First-principles data

## amorphous In-Ga-Zn-O (In:Ga:Zn = 2:1:1), O atom (bonded to 2 In and 1 Ga; to 3 In and 1 Ga without the defect; 3.90 Å from the defect) at interstitial H (charge -1; as H on metal; nearest metals In at 1.7 Å, Zn at 2.3 Å, Ga at 3.0 Å, In at 3.4 Å and In at 3.4 Å)
r2SCAN meta-GGA results
remark: not checked against measurements; a learned potential made the glass; usually not the lowest form at this charge; without the cell's charged background, about 0.2 eV higher per unit of positive charge; with the core hole its sign may differ
initial-state O 1s core-level binding energy shift relative to the O average in the defect-free film: -0.42 eV
initial-state O 1s core-level shift (CLS) from the same atom's binding energy in the pristine structure: -0.47 eV

## amorphous Ga-Zn oxide (Ga:Zn = 1:5), O atom (neighbours Zn at 1.92 Å (which has 4 O), Zn at 1.93 Å (3 O), Zn at 2.00 Å (4 O), Zn at 2.03 Å (3 O); 2.46 Å from the defect) at an O vacancy holding one H (charge +1; as H on metal; the missing O was bonded to 4 Zn; nearest metals Zn at 1.7 Å, Zn at 2.1 Å, Zn at 2.7 Å, Zn at 2.7 Å and Ga at 3.2 Å)
r2SCAN meta-GGA results
remark: not checked against measurements; a learned potential made the glass; without the cell's charged background, about 0.2 eV higher per unit of positive charge; with the core hole its sign may differ
initial-state O 1s core-level binding energy shift relative to the O average in the defect-free film: 0.54 eV
initial-state O 1s core-level shift (CLS) from the same atom's binding energy in the pristine structure: 0.46 eV

## amorphous Ga2O3, O atom (bonded to 3 Ga; 3.76 Å from the defect) at interstitial H (charge -1; as H on metal; nearest metals Ga at 1.5 Å, Ga at 1.9 Å, Ga at 2.9 Å, Ga at 3.2 Å and Ga at 3.3 Å)
r2SCAN meta-GGA results
remark: not checked against measurements; a learned potential made the glass; usually not the lowest form at this charge; without the cell's charged background, about 0.2 eV higher per unit of positive charge; with the core hole its sign may differ
initial-state O 1s core-level binding energy shift relative to the O average in the defect-free film: 0.55 eV
initial-state O 1s core-level shift (CLS) from the same atom's binding energy in the pristine structure: 0.14 eV

## amorphous In-Ga-Zn oxide (In:Ga:Zn = 2:1:2), O atom (bonded to 2 In, 1 Ga and 1 Zn; 2.53 Å from the defect) at an O vacancy (charge 0; the missing O was bonded to 2 In, 1 Ga and 1 Zn; nearest metals Zn at 1.5 Å, In at 1.9 Å, Ga at 2.5 Å, In at 2.6 Å and Zn at 3.1 Å)
r2SCAN meta-GGA results
remark: not checked against measurements; a learned potential made the glass; with the core hole its sign may differ
initial-state O 1s core-level binding energy shift relative to the O average in the defect-free film: -0.03 eV
initial-state O 1s core-level shift (CLS) from the same atom's binding energy in the pristine structure: 0.29 eV

## amorphous In-Ga-Zn oxide (In:Ga:Zn = 3:1:2), O atom (bonded to 2 In, 1 Ga and 1 Zn; to 1 In, 1 Ga and 1 Zn without the defect; 3.01 Å from the defect) at an O vacancy holding two H (charge 0; as two H on metals; the missing O was bonded to 1 In, 1 Ga and 2 Zn; nearest metals Zn at 1.9 Å, Ga at 1.9 Å, Zn at 2.2 Å, In at 2.8 Å and Ga at 3.4 Å)
r2SCAN meta-GGA results
remark: not checked against measurements; a learned potential made the glass; with the core hole its sign may differ
initial-state O 1s core-level binding energy shift relative to the O average in the defect-free film: -0.32 eV
initial-state O 1s core-level shift (CLS) from the same atom's binding energy in the pristine structure: -0.16 eV

## amorphous indium-zinc oxide (5:1 In:Zn), O atom (bonded to 4 In; to 3 In without the defect; 2.35 Å from the defect) at interstitial H (charge -1; as H on metal; nearest metals In at 1.9 Å, In at 1.9 Å, In at 2.1 Å, In at 3.0 Å and In at 3.2 Å)
r2SCAN meta-GGA results
remark: not checked against measurements; a learned potential made the glass; usually not the lowest form at this charge; without the cell's charged background, about 0.2 eV higher per unit of positive charge; with the core hole its sign may differ
initial-state O 1s core-level binding energy shift relative to the O average in the defect-free film: -0.08 eV
initial-state O 1s core-level shift (CLS) from the same atom's binding energy in the pristine structure: -0.17 eV

## InGaZnO4 (amorphous, quench rate = 3 K/ps), O atom (bonded to 1 In, 1 Ga and 2 Zn; 3.60 Å from the defect) at an O vacancy (charge +2; the missing O was bonded to 1 In and 2 Ga; nearest metals Ga at 2.2 Å, In at 2.5 Å, Ga at 2.7 Å, Ga at 3.2 Å and In at 3.7 Å)
r2SCAN meta-GGA results
remark: not checked against measurements; a learned potential made the glass; includes a lasting rearrangement of the glass; without the cell's charged background, about 0.2 eV higher per unit of positive charge; with the core hole its sign may differ
initial-state O 1s core-level binding energy shift relative to the O average in the defect-free film: 0.12 eV
initial-state O 1s core-level shift (CLS) from the same atom's binding energy in the pristine structure: -0.08 eV

## amorphous In-Ga-Zn-O (In:Ga:Zn = 1:2:1), O atom (bonded to 2 In and 1 Ga; 2.76 Å from the defect) at an O vacancy (charge 0; the missing O was bonded to 1 In, 1 Ga and 1 Zn; nearest metals Ga at 1.6 Å, Zn at 1.8 Å, In at 2.0 Å, Zn at 3.4 Å and Ga at 3.5 Å)
r2SCAN meta-GGA results
remark: not checked against measurements; a learned potential made the glass; with the core hole its sign may differ
initial-state O 1s core-level binding energy shift relative to the O average in the defect-free film: -0.46 eV
initial-state O 1s core-level shift (CLS) from the same atom's binding energy in the pristine structure: -0.07 eV

## amorphous indium-zinc oxide (1:5 In:Zn), O atom (bonded to 2 In and 2 Zn; 3.46 Å from the defect) at an O vacancy (charge 0; the missing O was bonded to 3 In; nearest metals In at 1.8 Å, In at 1.9 Å, In at 2.3 Å, Zn at 3.1 Å and Zn at 3.2 Å)
r2SCAN meta-GGA results
remark: not checked against measurements; a learned potential made the glass; with the core hole its sign may differ
initial-state O 1s core-level binding energy shift relative to the O average in the defect-free film: 0.06 eV
initial-state O 1s core-level shift (CLS) from the same atom's binding energy in the pristine structure: 0.04 eV

## amorphous In-Ga-Zn-O (In:Ga:Zn = 1:3:2), O atom (bonded to 1 In and 2 Zn; 3.90 Å from the defect) at interstitial H (charge +1; as a hydroxyl; nearest metals Zn at 2.5 Å, In at 2.7 Å, Zn at 2.8 Å, Ga at 3.0 Å and Zn at 3.0 Å)
r2SCAN meta-GGA results
remark: not checked against measurements; a learned potential made the glass; without the cell's charged background, about 0.2 eV higher per unit of positive charge; with the core hole its sign may differ
initial-state O 1s core-level binding energy shift relative to the O average in the defect-free film: -0.30 eV
initial-state O 1s core-level shift (CLS) from the same atom's binding energy in the pristine structure: 0.07 eV

## amorphous In-Ga-Zn-O (In:Ga:Zn = 3:1:1), O atom (bonded to 3 In and 1 Ga; 3.92 Å from the defect) at an O vacancy (charge 0; the missing O was bonded to 3 In and 1 Ga; nearest metals In at 2.1 Å, In at 2.1 Å, Ga at 2.2 Å, In at 2.4 Å and In at 2.6 Å)
r2SCAN meta-GGA results
remark: not checked against measurements; a learned potential made the glass; it may ionize in a larger cell; with the core hole its sign may differ
initial-state O 1s core-level binding energy shift relative to the O average in the defect-free film: 0.72 eV
initial-state O 1s core-level shift (CLS) from the same atom's binding energy in the pristine structure: 0.29 eV

## amorphous In-Ga-Zn-O (In:Ga:Zn = 4:2:3), O atom (neighbours Ga at 1.80 Å (which has 4 O), Zn at 2.08 Å (4 O), In at 2.12 Å (5 O)), defect-free, melt-quenched sample 6
r2SCAN meta-GGA results
remark: not checked against measurements; a learned potential made the glass
initial-state O 1s core-level binding energy shift relative to the O average in the defect-free film: 0.25 eV

## amorphous In-Ga-Zn-O (In:Ga:Zn = 4:1:1), O atom (bonded to 2 In and 1 Ga; to 3 In and 1 Ga without the defect; 2.30 Å from the defect) at interstitial H (charge -1; as H on metal; nearest metals In at 1.8 Å, In at 2.0 Å, In at 2.9 Å, In at 3.0 Å and Ga at 3.0 Å)
r2SCAN meta-GGA results
remark: not checked against measurements; a learned potential made the glass; usually not the lowest form at this charge; without the cell's charged background, about 0.2 eV higher per unit of positive charge; with the core hole its sign may differ
initial-state O 1s core-level binding energy shift relative to the O average in the defect-free film: -0.15 eV
initial-state O 1s core-level shift (CLS) from the same atom's binding energy in the pristine structure: -0.45 eV

## amorphous In-Ga-Zn-O (In:Ga:Zn = 5:1:6), O atom (neighbours In at 2.02 Å (which has 5 O), In at 2.19 Å (6 O), In at 2.20 Å (7 O); 2.93 Å from the defect) at an O vacancy (charge +2; the missing O was bonded to 1 In and 3 Zn; nearest metals Zn at 1.8 Å, Zn at 2.4 Å, Zn at 2.5 Å, Zn at 2.9 Å and In at 3.2 Å)
r2SCAN meta-GGA results
remark: not checked against measurements; a learned potential made the glass; without the cell's charged background, about 0.2 eV higher per unit of positive charge; with the core hole its sign may differ
initial-state O 1s core-level binding energy shift relative to the O average in the defect-free film: -0.71 eV
initial-state O 1s core-level shift (CLS) from the same atom's binding energy in the pristine structure: -0.74 eV

## amorphous gallium-zinc oxide (2:1 Ga:Zn), O atom (bonded to 2 Ga and 1 Zn; 2.46 Å from the defect) at an O vacancy holding two H (charge 0; as two H on metals; the missing O was bonded to 3 Ga; nearest metals Ga at 1.6 Å, Ga at 2.2 Å, Ga at 3.1 Å, Zn at 3.2 Å and Ga at 3.3 Å)
r2SCAN meta-GGA results
remark: not checked against measurements; a learned potential made the glass; with the core hole its sign may differ
initial-state O 1s core-level binding energy shift relative to the O average in the defect-free film: 0.31 eV
initial-state O 1s core-level shift (CLS) from the same atom's binding energy in the pristine structure: 0.23 eV

## amorphous indium-zinc oxide (1:1 In:Zn), O atom (bonded to 3 In and 1 Zn; 2.76 Å from the defect) at interstitial H (charge +1; as a hydroxyl; nearest metals In at 2.5 Å, In at 2.6 Å, In at 2.9 Å, In at 3.2 Å and Zn at 3.2 Å)
r2SCAN meta-GGA results
remark: not checked against measurements; a learned potential made the glass; includes a lasting rearrangement of the glass; without the cell's charged background, about 0.2 eV higher per unit of positive charge; with the core hole its sign may differ
initial-state O 1s core-level binding energy shift relative to the O average in the defect-free film: 0.01 eV
initial-state O 1s core-level shift (CLS) from the same atom's binding energy in the pristine structure: 0.10 eV

## amorphous In-Ga-Zn-O (In:Ga:Zn = 2:2:1), O atom (bonded to 1 In, 1 Ga and 1 Zn; 3.97 Å from the defect) at interstitial H (charge -1; as H on metal; nearest metals In at 2.0 Å, Ga at 2.1 Å, In at 2.2 Å, Ga at 2.6 Å and Ga at 3.0 Å)
r2SCAN meta-GGA results
remark: not checked against measurements; a learned potential made the glass; usually not the lowest form at this charge; without the cell's charged background, about 0.2 eV higher per unit of positive charge; with the core hole its sign may differ
initial-state O 1s core-level binding energy shift relative to the O average in the defect-free film: -0.48 eV
initial-state O 1s core-level shift (CLS) from the same atom's binding energy in the pristine structure: -0.24 eV

## amorphous indium-gallium oxide (1:1 In:Ga), O atom (bonded to 2 In and 1 Ga; 2.68 Å from the defect) at an O vacancy holding one H (charge +1; as H on metal; the missing O was bonded to 1 In and 3 Ga; nearest metals Ga at 1.8 Å, In at 2.0 Å, Ga at 2.5 Å, Ga at 2.7 Å and Ga at 3.0 Å)
r2SCAN meta-GGA results
remark: not checked against measurements; a learned potential made the glass; without the cell's charged background, about 0.2 eV higher per unit of positive charge; with the core hole its sign may differ
initial-state O 1s core-level binding energy shift relative to the O average in the defect-free film: -0.09 eV
initial-state O 1s core-level shift (CLS) from the same atom's binding energy in the pristine structure: 0.10 eV

## amorphous In-Ga-Zn oxide (In:Ga:Zn = 1:1:2), O atom (bonded to 2 In and 1 Ga; 3.43 Å from the defect) at an O vacancy (charge +2; the missing O was bonded to 1 In, 1 Ga and 2 Zn; nearest metals Zn at 1.7 Å, In at 2.3 Å, Ga at 2.5 Å, Zn at 3.1 Å and Zn at 3.3 Å)
r2SCAN meta-GGA results
remark: not checked against measurements; a learned potential made the glass; includes a lasting rearrangement of the glass; without the cell's charged background, about 0.2 eV higher per unit of positive charge; with the core hole its sign may differ
initial-state O 1s core-level binding energy shift relative to the O average in the defect-free film: 0.67 eV
initial-state O 1s core-level shift (CLS) from the same atom's binding energy in the pristine structure: 0.13 eV

## amorphous-phase In2O3, O atom (bonded to 3 In; 2.86 Å from the defect) at interstitial H (charge -1; as a hydroxyl; nearest metals In at 2.6 Å, In at 2.6 Å, In at 2.8 Å, In at 2.9 Å and In at 3.0 Å)
r2SCAN meta-GGA results
remark: not checked against measurements; a learned potential made the glass; it may ionize in a larger cell; metals trap two of the electrons, and in HSE06 such forms are almost never as stable as charge +1; includes a lasting rearrangement of the glass; without the cell's charged background, about 0.2 eV higher per unit of positive charge; with the core hole its sign may differ
initial-state O 1s core-level binding energy shift relative to the O average in the defect-free film: 0.16 eV
initial-state O 1s core-level shift (CLS) from the same atom's binding energy in the pristine structure: 0.10 eV

## amorphous In-Ga-Zn oxide (In:Ga:Zn = 5:1:3), O atom (bonded to 1 In, 1 Ga and 1 Zn; 3.12 Å from the defect) at interstitial H (charge -1; as a hydroxyl; nearest metals Zn at 2.3 Å, Zn at 2.6 Å, Zn at 2.6 Å, In at 2.7 Å and Ga at 3.0 Å)
r2SCAN meta-GGA results
remark: not checked against measurements; a learned potential made the glass; it may ionize in a larger cell; metals trap two of the electrons, and in HSE06 such forms are almost never as stable as charge +1; without the cell's charged background, about 0.2 eV higher per unit of positive charge; with the core hole its sign may differ
initial-state O 1s core-level binding energy shift relative to the O average in the defect-free film: 0.12 eV
initial-state O 1s core-level shift (CLS) from the same atom's binding energy in the pristine structure: -0.01 eV

## amorphous In-Zn oxide (In:Zn = 1:3), O atom (bonded to 2 In and 2 Zn; 3.40 Å from the defect) at an O vacancy (charge 0; the missing O was bonded to 1 In and 3 Zn; nearest metals Zn at 1.4 Å, Zn at 1.8 Å, In at 2.0 Å, Zn at 2.5 Å and Zn at 3.1 Å)
r2SCAN meta-GGA results
remark: not checked against measurements; a learned potential made the glass; the structure isn't a minimum in HSE06; with the core hole its sign may differ
initial-state O 1s core-level binding energy shift relative to the O average in the defect-free film: 0.13 eV
initial-state O 1s core-level shift (CLS) from the same atom's binding energy in the pristine structure: -0.03 eV